First-principles data

Crystal & Symmetry & Method & V/N [Å³ per atom] \\
\hline
Ca2Pd2Bi3 & C2/m, No. 12 & r2SCAN+rVV10 & 25.4 \\